According to DFT (PBE), orthorhombic TiSiO<sub>4</sub> [Pmma] (ε<sub>biax</sub> = +2.25% in the (001) plane) (remark: doubtful) has a conduction-band effective mass of 1.38 m_0. According to PET-OMat-S (machine-learned potential), trigonal YbMg<sub>2</sub>Sb<sub>2</sub> [P-3m1] (+1.5% (0001) biaxial strain, out-of-plane dimension fixed) (remark: doubtful: it relaxed to a cell whose proportions differ from the given one's by over 8%; without LO-TO splitting) has a top zone-centre optical mode of 209 cm⁻¹.